Simulation summary

Be28Al3C14N3 (space group Imm2)
functional: r²SCAN
theoretical lowest direct bandgap: 1.22 eV

K2LiGaF6 (space group Fm-3m)
functional: HSE06
theoretical lowest direct bandgap: 8.88 eV
calculated density: 3.48 g cm⁻³
energy above the convex hull of competing phases: -21 meV/atom

TiCl2F (space group P42/mmc)
functional: r2SCAN+rVV10
theoretical lowest direct bandgap: 0.70 eV

SrSiP2 (space group I-42d)
functional: r2SCANh
theoretical lowest direct bandgap: 2.00 eV
calculated density: 3.21 g cm⁻³
energy above the convex hull of competing phases: 17 meV/atom